First-principles data

At the r2SCAN level, an In atom (bonded to 6 O; to 5 O without the defect; 3.78 Å from the defect) at interstitial H (charge -1; as H on metal; nearest metals Ga at 1.7 Å, Zn at 1.8 Å, Zn at 2.1 Å, Zn at 3.3 Å and Ga at 3.7 Å) in InGaZnO4 (amorphous, low density, 5.53 g/cm³) (remark: not checked against measurements; a learned potential made the glass; usually not the lowest form at this charge; includes a lasting rearrangement of the glass; without the cell's charged background, about 0.2 eV higher per unit of positive charge; with the core hole its sign may differ) shows an initial-state indium 1s core-electron binding energy minus its mean value in the film without defects of 0.30 eV and an initial-state contribution to the In 1s binding energy shift, referenced to the same atom with no defect present of -0.10 eV.
At the HSE06-D3(BJ)//r²SCAN+rVV10 level, the reaction O-H* + SiH2(NHtBu)2 → O-SiH2(NHtBu)* + tBuNH2 (first ligand exchange) on hydroxylated α-Al2O3(0001), with 15.3 bridging OH per nm² (1.37 nm² cell) (remark: r2SCAN+rVV10 missed its lab check on barriers; a higher saddle may lie on the way) shows an E_a from the adsorbed state of 0.99 eV, an E_TS relative to separated reactants of -0.22 eV, a reverse barrier height with respect to the products in their adsorbed state of 1.28 eV and an effective energy barrier including the desorption step (largest climb from any state to any later state) of 0.99 eV.
According to PBEsol, TiO2 (rutile) ((110) film clamped to the lattice of RhO2, space group Cmm2, the ideal rutile cell's axes a ≤ b) (remark: not checked against measurements) has a cell parameter a of 4.509 angstrom, a lattice constant b of 4.509 angstrom, a unit cell parameter c of 3.080 angstrom, a V/Z of 31.29 Å^3 and a maximum lattice angle deviation from 90° of 1.0 deg.
According to harmonic transition-state theory on rev-vdW-DF2, Co(CO)3* → Co(CO)2* + CO* on Si/CoSi2(111) (Si-terminated substrate, 16.1 added Si/nm²) (1.12 nm² surface supercell) (remark: this method missed its lab check on clean surfaces' barriers) has a log10 of the forward rate coefficient in s⁻¹ at 200 °C of 9.8, a log10 of the forward rate coefficient in s⁻¹ at 300 °C of 10.3, a log10 of the forward rate coefficient in s⁻¹ at 400 °C of 10.7 and a common logarithm of the rate constant of the back reaction in s⁻¹ per site, at 300 °C and unit coverages of 9.4.
At the r²SCAN + Boltzmann transport level, LaNi2Si (R-3m, no. 166) (remark: this method missed its lab check) shows a phonon-limited electrical resistivity along a at 373 K of 15.9 μΩ cm, a ρ_ph along the c axis at 373 K of 61.1 μΩ cm and an average electrical resistivity over crystal directions at 373 K, phonon scattering only of 21.1 μΩ cm.
At the PBEsol level, the asymmetric 46.4° grain boundary (12 -11 5)/(16 -3 -5) (Σ29) in CsCl-type RhAl (remark: not checked against measurements) shows a grain boundary energy per unit area of 1.61 J/m².
According to r²SCAN+rVV10, the reaction Ta-O + H2O → Ta-OH + H-O of one molecule with one Ta-O bond in Ta2O5 glass (single site chosen for a low-energy product: bond length 1.92 Å, Ta under attack with 6 O neighbors, departing O with 2 Ta neighbors and a bond angle of 143°) (remark: not checked against measurements; a learned potential made the glass; other bonds change too; the search is unsure in glasses with a metal) has an energy of the pre-reaction complex relative to the gas-phase molecule and the bare glass of -0.95 eV.
At the HSE06 on r²SCAN geometries level, an O vacancy (charge +1; the missing O was bonded to 1 In and 2 Ga; nearest metals Ga at 1.8 Å, Ga at 1.8 Å, In at 2.3 Å, Zn at 3.1 Å and Ga at 3.4 Å) in amorphous 1:1:2 indium-gallium-zinc oxide (remark: not checked against measurements; a learned potential made the glass; this form is never the stable one in HSE06) shows a root-mean-square width of the entire electron spin resonance spectrum arising from indium, gallium and hydrogen hyperfine interactions of 39.3 mT, a residual In, Ga and H hyperfine-induced ESR width without the dominant nucleus (SD of the full spectrum about its centre) of 19.1 mT and a spin PR (fraction of the ~160-atom supercell) of 0.058.
According to HSE06, V_O defect in the interface region of a-Al2O3 on a-InGaZnO4 (2.0 Å into the amorphous Al2O3 from interface 1, total charge +1, reaction: H in the O vacancy → the vacancy + H on a nearby anion) (remark: one path at one site in one model; not checked against measurements) has a forward activation energy of 2.25 eV.
According to LAK + Landauer transport, the Σ67 (776)[1-10] symmetric tilt grain boundary in bcc Mo (remark: the same calculation in r2SCAN missed its lab check) has a specific resistance of 0.823 fΩ m², a R̄ of 48.9 % and an area-normalized Landauer conductance of 0.5944 ×10¹⁵ S/m².
According to r2SCAN, S_As at the Ga core of the 90° Shockley partial dislocation in GaAs (gallium(III) arsenide) (F-43m, no. 216) (Burgers vector 1/6⟨112⟩, line along ⟨110⟩, glide plane (111), core structure: glide set, with the double-period reconstruction, one defect per 16.0 Å of line) (remark: this method missed its lab check in Si; includes the potential of a charged line, which depends on the cell) has a binding energy to the dislocation in charge state +1 (positive = attractive) of 0.60 eV.
According to HSE06, an O atom (bonded to 1 H at 1.03 Å, 1 C at 1.57 Å and 1 Si at 1.79 Å; bonded to the added H; 0.7 Å into the amorphous SiO2 from the interface at the C face (000-1) of 4H-SiC) at interstitial H (charge +1; 0.8 Å into the amorphous SiO2 from the interface at the C face (000-1) of 4H-SiC) in a stack of nitrided SiO2 on the polar faces of 4H-SiC (remark: one small model of the interface) has an O IAO charge (ground state) of -0.54 e.
At the HSE06 level, C on O's site next to Sn on Si's site in alpha-quartz SiO2 (P3221) (charge +1, spin 1/2, about C1 symmetry, nucleus: C with 2 O at 1.36 to 1.42 Å and 1 Si at 1.97 Å, part of the defect and with the most spin) (remark: this charge is never the stable one) shows an A_iso(¹³C) of 196 MHz, an axial component b of the carbon-13 hyperfine tensor (A∥ = a + 2b) of 77.4 MHz, a site spin magnetisation (Voronoi-cell integration) of 0.721 electrons, a spin-up minus spin-down s occupation in the atom's PAW sphere of 0.040 electrons and a local p-channel spin population (PAW-sphere projection) of 0.393 electrons.
According to r²SCAN+rVV10, a free-standing (110) film of 8 cation layers cut from monoclinic (P21/c) Hf0.5Zr0.5O2 (Hf and Zr in alternate planes, with 2 × (O replaced by 2 F) on each face per 38 Å² cell) (remark: not checked against measurements) has an interplanar spacing of cation planes 1 and 2, indexed from the surface with the higher vacuum energy level of 1.568 angstrom, an interplanar spacing of cation planes 2 and 3, indexed from the surface with the higher vacuum energy level of 2.065 angstrom, an interplanar spacing of cation planes 3 and 4, indexed from the surface with the higher vacuum energy level of 1.545 angstrom, an interplanar spacing of cation planes 4 and 5, indexed from the surface with the higher vacuum energy level of 2.089 angstrom, an interplanar spacing of cation planes 5 and 6, indexed from the surface with the higher vacuum energy level of 1.543 angstrom and an interplanar spacing of cation planes 6 and 7, indexed from the surface with the higher vacuum energy level of 2.065 angstrom.
At the r²SCAN-D4//ωB97X-D3(BJ) level, the reactant complex for gas-phase abstraction from MoCl4 by SiH3 to give MoCl3 and SiH3Cl (2S + 1 = 4) (remark: not checked against measurements) shows an enthalpy change from the free reactants at 298 K of -49.3 kJ mol⁻¹.
According to r2SCAN, cleavage on the (100) plane of TiO2 (P42/mnm) (rutile-type structure, cut between atomic planes 0.50 Å apart, with O outermost on both sides) has a decohesion stress at 0.15 Å opening without atomic relaxation of 15.5 GPa, a decohesion stress at 0.3 Å opening without atomic relaxation of 23.7 GPa, a decohesion stress at 0.45 Å opening without atomic relaxation of 26.8 GPa, a decohesion stress at 0.51 Å opening without atomic relaxation of 27.1 GPa, a decohesion stress at 0.6 Å opening without atomic relaxation of 26.7 GPa and a decohesion stress at 0.8 Å opening without atomic relaxation of 23.8 GPa.